Computed values

r2SCAN run on intermetallic BaMg2RuGa (P4/mmm) finished: first-neighbor distance r(Ru–Ga) = 2.45 Å, first-neighbor distance r(Mg–Ru) = 2.54 Å, first-neighbor distance r(Ba–Mg) = 3.53 Å
r²SCAN+rVV10 run on As3GeLa6S2 (C2/m) finished: first-neighbor distance r(La–S) = 3.01 Å, first-neighbor distance r(La–As) = 3.02 Å, first-neighbor distance r(La–Ge) = 3.03 Å
r2SCAN run on intermetallic Y2ZrZn6 (P6/mmm) finished: Zn–Zn nearest-neighbor distance = 2.49 Å, first-neighbor distance r(Zr–Zn) = 3.01 Å, first-neighbor distance r(Y–Zn) = 3.06 Å
r2SCAN run on ScInO3 (scandium indium oxide) (P63/mmc) finished: first-neighbor distance r(Sc–O) = 1.98 Å, first-neighbor distance r(In–O) = 2.23 Å
r2SCAN run on YNiCuZn (R3m) finished: first-neighbor distance r(Ni–Zn) = 2.43 Å, first-neighbor distance r(Cu–Zn) = 2.47 Å, first-neighbor distance r(Y–Ni) = 2.74 Å
r2SCAN run on intermetallic PrPt (Cmcm) finished: Pt–Pt nearest-neighbor distance = 2.98 Å, first-neighbor distance r(Pr–Pt) = 3.01 Å
r2SCAN run on Ag4P3Se4 (P-1) finished: first-neighbor distance r(P–Se) = 2.23 Å, first-neighbor distance r(Ag–P) = 2.39 Å, first-neighbor distance r(Ag–Se) = 2.53 Å
r2SCAN run on intermetallic Ni8Ir2Zn (C2/m) finished: Ni–Ni nearest-neighbor distance = 2.44 Å, first-neighbor distance r(Ni–Ir) = 2.48 Å, first-neighbor distance r(Ni–Zn) = 2.51 Å